Computed values

| Compound | Symmetry | System | Theory | Remark | Result | measured |
|---|---|---|---|---|---|---|
| orthorhombic Ag₂PdSn | Pmn2₁ | - | PBEsol | - | a 4.677 Å; b-axis lattice constant 4.924 Å; unit cell dimension c 5.955 Å; mass per unit volume 10.67 g/cm³; ⟨dNN⟩ 2.829 Å; average bond length from Ag to its 12 closest atoms 2.899 Å | - |
| MoSeTe | - | sheet, 180°-twisted bilayer, Te-on-Mo stacking | PBE+D3(BJ) | - | a 3.389 Å; ⟨dNN⟩ 2.599 Å; thickness excluding van der Waals radii 10.11 Å; vertical separation of the two layer centers 6.614 Å | - |
| SnBiSbTe₄ | - | sheet, parallel bilayer, Te-on-Sb stacking | rev-vdW-DF2 | - | a 4.377 Å; ⟨dNN⟩ 3.095 Å; thickness excluding van der Waals radii 25.56 Å; vertical separation of the two layer centers 14.32 Å | - |
| CdBr2 | - | sheet, two layers, parallel, Br over Cd | rev-vdW-DF2 | - | a 4.003 Å; ⟨dNN⟩ 2.801 Å; thickness excluding van der Waals radii 9.515 Å; vertical separation of the two layer centers 6.350 Å | - |
| tetragonal TaSF₂ | P4/mmm | - | PBEsol | - | a 4.048 Å; unit cell dimension c 4.664 Å; mass per unit volume 5.455 g/cm³; ⟨dNN⟩ 2.101 Å; average bond length from Ta to its 4 closest atoms 2.024 Å | - |
| PtClBr | - | sheet, double layer, interlayer rotation 180°, Br–Br eclipsed across the interface | PBE+D3(BJ) | doubtful | a 3.804 Å; thickness excluding van der Waals radii 7.983 Å | - |
| InSe | - | sheet, two layers, turned 180°, Se over a hollow | PBE+D3(BJ) | - | a 4.034 Å; ⟨dNN⟩ 2.663 Å; thickness excluding van der Waals radii 13.64 Å; vertical separation of the two layer centers 8.258 Å | - |
| PtSSe | - | sheet | PBE+D3(BJ) | - | a 3.619 Å; ⟨dNN⟩ 2.444 Å; thickness excluding van der Waals radii 2.580 Å | - |
| CaMgAsI | Pmm2 | - | PBEsol | - | a 4.500 Å; b-axis lattice constant 4.709 Å; unit cell dimension c 6.749 Å; mass per unit volume 3.091 g/cm³; ⟨dNN⟩ 2.719 Å; average bond length from I to its 4 closest atoms 3.097 Å | - |
| Sb₂Se₂Te | - | sheet, bilayer, 0° twist, Se atop Se | PBE+D3(BJ) | - | a 4.094 Å; ⟨dNN⟩ 2.908 Å; thickness excluding van der Waals radii 16.57 Å; vertical separation of the two layer centers 9.611 Å | - |
| PtNiSe₂ | - | sheet, 180°-twisted bilayer, Se-on-Ni stacking | PBE+D3(BJ) | - | a 3.637 Å; ⟨dNN⟩ 2.372 Å; thickness excluding van der Waals radii 10.06 Å; vertical separation of the two layer centers 6.388 Å | - |
| monoclinic PtPdTe₂Se₂ | Pm | - | PBE+D3(BJ) | - | a 4.873 Å; b-axis lattice constant 3.912 Å; unit cell dimension c 6.779 Å; mass per unit volume 9.183 g/cm³; ⟨dNN⟩ 2.600 Å; interaxial angle β in the conventional cell 90.12 deg | - |
| PbHgTe₂ | - | sheet, bilayer, parallel stacking, Te above a hollow site | r2SCAN+D3(BJ) | - | a 4.556 Å; ⟨dNN⟩ 2.890 Å; thickness excluding van der Waals radii 13.87 Å; vertical separation of the two layer centers 8.524 Å | - |
| face-centered cubic Co | - | - | PBE | - | a 3.518 Å; mass per unit volume 8.990 g/cm³; ⟨dNN⟩ 2.488 Å; average bond length from Co to its 12 closest atoms 2.488 Å | a = 3.545 Å (α, fcc, above 422 C), density 8.8 g/cm³ (fcc, 298 K) |
| CrPI | - | sheet, two layers, parallel, P over a hollow | rev-vdW-DF2 | - | a 3.554 Å; ⟨dNN⟩ 2.502 Å; thickness excluding van der Waals radii 9.204 Å; vertical separation of the two layer centers 6.130 Å | - |
| MoSSe | - | sheet, two layers, parallel, S over a hollow | PBE+D3(BJ) | - | a 3.215 Å; ⟨dNN⟩ 2.446 Å; thickness excluding van der Waals radii 9.457 Å; vertical separation of the two layer centers 6.215 Å | - |